Simulation summary

phonons alone in PBEsol, at 300 K gives Rh2ZrSi (Cmcm) an electron mean free path at 300 K of 4.8 nm. phonons alone in PBEsol, at 300 K gives AuCu3-type YIn3 (Pm-3m) an electron mean free path at 300 K of 9.6 nm. phonons alone in PBEsol, at 300 K gives cubic perovskite BaNbO3 (Pm-3m) an electron mean free path at 300 K of 18.4 nm. the Boltzmann equation for a metal (on r²SCAN's electron-phonon coupling, with PBEsol's spin-orbit correction) predicts that HfYN2 (R-3m) has an electron mean free path at 300 K of 9.8 nm, a ρ_ph(300 K) of 12.51 μΩ·cm, a 300 K resistivity of 8-nm-wide square nanowires from r2SCAN, corrected for spin-orbit interaction where applicable of 26.6 μΩ·cm, an electron transport relaxation time τ_tr at 300 K (Drude model, r2SCAN, incl. any SOC correction) of 9.5 fs, a maximum-to-minimum directional resistivity ratio from r2SCAN with any spin-orbit coupling correction of 1.14 and a r2SCAN electron-phonon resistivity at 300 K in the lowest-resistivity direction, including any SOC correction of 11.50 μΩ·cm. phonons alone in r²SCAN, at 300 K gives La3MgO (Pm-3m) an electron mean free path at 300 K of 5.4 nm and a ρ_ph(300 K) of 26.01 μΩ·cm. phonons alone in PBEsol, at 300 K gives GaTi3N (Cmcm) an electron mean free path at 300 K of 4.9 nm. phonons alone in PBEsol, at 300 K gives MoTi4N4 (I4/m) an electron mean free path at 300 K of 6.3 nm. the Boltzmann equation for a metal (on r²SCAN's electron-phonon coupling, with PBEsol's spin-orbit correction) gives Ga3Ta5 (I4/mcm) an electron mean free path at 300 K of 3.2 nm, a ρ_ph(300 K) of 56.24 μΩ·cm, a 300 K resistivity of 8-nm-wide square nanowires from r2SCAN, corrected for spin-orbit interaction where applicable of 67.2 μΩ·cm, an electron transport relaxation time τ_tr at 300 K (Drude model, r2SCAN, incl. any SOC correction) of 7.5 fs, a maximum-to-minimum directional resistivity ratio from r2SCAN with any spin-orbit coupling correction of 1.33 and a r2SCAN electron-phonon resistivity at 300 K in the lowest-resistivity direction, including any SOC correction of 51.57 μΩ·cm. the Boltzmann equation for a metal (on r²SCAN's electron-phonon coupling, with PBEsol's spin-orbit correction) predicts that Ta5Ge3 (I4/mcm) has an electron mean free path at 300 K of 4.6 nm, a ρ_ph(300 K) of 41.74 μΩ·cm, a 300 K resistivity of 8-nm-wide square nanowires from r2SCAN, corrected for spin-orbit interaction where applicable of 55.1 μΩ·cm, an electron transport relaxation time τ_tr at 300 K (Drude model, r2SCAN, incl. any SOC correction) of 9.1 fs, a maximum-to-minimum directional resistivity ratio from r2SCAN with any spin-orbit coupling correction of 1.21 and a r2SCAN electron-phonon resistivity at 300 K in the lowest-resistivity direction, including any SOC correction of 39.34 μΩ·cm. In experiments on it, the resistivity is 159.9 μΩ cm (α, 298 K). phonons alone in PBEsol, at 300 K predicts that Nb3Se2 (I4/mmm) has an electron mean free path at 300 K of 8.2 nm. phonons alone in PBEsol, at 300 K gives Th3Cs2Te6 (C2/m) an electron mean free path at 300 K of 1.6 nm. phonons alone in PBEsol, at 300 K predicts that LaRuSi (P4/nmm) has an electron mean free path at 300 K of 3.8 nm. phonons alone in r²SCAN, at 300 K predicts that GaPdSc (Pnma) has an electron mean free path at 300 K of 3.92 nm and a phonon-limited electrical resistivity at 300 K (r2SCAN, including any spin-orbit correction) of 40.57 μΩ·cm. phonons alone in PBEsol, at 300 K gives AuPt6Sb (Fm-3m) an electron mean free path at 300 K of 4.7 nm. the Boltzmann equation for a metal (on r²SCAN's electron-phonon coupling, with PBEsol's spin-orbit correction) gives Pt8Ti (I4/mmm) an electron mean free path at 300 K of 5.6 nm, a ρ_ph(300 K) of 19.16 μΩ·cm, a 300 K resistivity of 8-nm-wide square nanowires from r2SCAN, corrected for spin-orbit interaction where applicable of 25.7 μΩ·cm, an electron transport relaxation time τ_tr at 300 K (Drude model, r2SCAN, incl. any SOC correction) of 11.3 fs, a maximum-to-minimum directional resistivity ratio from r2SCAN with any spin-orbit coupling correction of 1.23 and a r2SCAN electron-phonon resistivity at 300 K in the lowest-resistivity direction, including any SOC correction of 16.73 μΩ·cm. phonons alone in r²SCAN, at 300 K gives GaZr4C2 (Cmcm) an electron mean free path at 300 K of 4.8 nm and a ρ_ph(300 K) of 38.07 μΩ·cm. phonons alone in r²SCAN, at 300 K predicts that ScNi2Al (Fm-3m) has an electron mean free path at 300 K of 7.3 nm and a ρ_ph(300 K) of 13.32 μΩ·cm. phonons alone in PBEsol, at 300 K predicts that PtBiSe (P2_13) has an electron mean free path at 300 K of 5.8 nm. phonons alone in PBEsol, at 300 K predicts that cubic PtBaAs has an electron mean free path at 300 K of 4.9 nm. phonons alone in r²SCAN, at 300 K gives Nb3P (Pm-3n) an electron mean free path at 300 K of 5.2 nm and a ρ_ph(300 K) of 61.13 μΩ·cm. phonons alone in PBEsol, at 300 K gives trigonal SrGe2 an electron mean free path at 300 K of 16.9 nm. phonons alone in r²SCAN, at 300 K predicts that Nb2BC (Cmcm) has an electron mean free path at 300 K of 5.4 nm and a ρ_ph(300 K) of 28.71 μΩ·cm. phonons alone in PBEsol, at 300 K predicts that SnSc3N2 (P6_3/mmc) has an electron mean free path at 300 K of 17.3 nm. the Boltzmann equation for a metal (on r²SCAN's electron-phonon coupling, with PBEsol's spin-orbit correction) gives W3Si4 (I4/mmm) an electron mean free path at 300 K of 16.8 nm, a ρ_ph(300 K) of 23.63 μΩ·cm, a 300 K resistivity of 8-nm-wide square nanowires from r2SCAN, corrected for spin-orbit interaction where applicable of 42.7 μΩ·cm, an electron transport relaxation time τ_tr at 300 K (Drude model, r2SCAN, incl. any SOC correction) of 31.9 fs, a maximum-to-minimum directional resistivity ratio from r2SCAN with any spin-orbit coupling correction of 1.48 and a r2SCAN electron-phonon resistivity at 300 K in the lowest-resistivity direction, including any SOC correction of 18.53 μΩ·cm.